transition state for the gas-phase protolysis reaction SiCl2(OH)2 + H2O → SiCl(OH)3 + HCl, singlet reaction channel by ωB97X-D3(BJ) => distance between the H and Cl atoms of the bond being made 2.01 Å, Mayer bond order of the forming H-Cl bond 0.18
the reactant complex of the gas-phase protolysis W(CH3O)Cl4 + CH3OH → W(CH3O)2Cl3 + HCl, doublet by ωB97X-D3(BJ) => H-Cl bond distance (bond that forms during the reaction) 2.38 Å, Mayer bond order of the H–Cl bond formed in the reaction 0.04
protonolysis reaction SiHClI2(g) + HI(g) → SiHI3(g) + HCl(g) by ωB97X-D3(BJ) => H–Cl internuclear separation for the new bond in the second-listed product 1.28 Å, BO_Mayer(H–Cl) of the new bond in product 2 0.99
gas-phase complex formed between TiCl4 and CH3C(O)OH before protolysis releases HCl and leaves Ti(CH3C(O)O)Cl3, multiplicity: singlet by ωB97X-D3(BJ) => H-Cl bond distance (bond that forms during the reaction) 2.11 Å, Mayer bond order of the H–Cl bond formed in the reaction 0.14
transition state of the gas-phase protolysis Mo((CH3)3CN)2Cl2 + HCOOH → Mo((CH3)3CN)2(HCOO)Cl + HCl, singlet reaction channel by ωB97X-D3(BJ) => distance between the H and Cl atoms of the bond being made 1.36 Å, Mayer bond order of the forming H-Cl bond 0.78
initial complex formed between RhCl3 and H2O2 in the gas phase before protolytic cleavage to Rh(OOH)Cl2 and HCl, multiplicity: singlet by ωB97X-D3(BJ) => H-Cl bond distance (bond that forms during the reaction) 2.22 Å, Mayer bond order of the H–Cl bond formed in the reaction 0.10
transition state for the gas-phase protolysis reaction W(NH2)Cl5 + NH3 → W(NH2)2Cl4 + HCl, singlet reaction channel by ωB97X-D3(BJ) => distance between the H and Cl atoms of the bond being made 1.54 Å, Mayer bond order of the forming H-Cl bond 0.56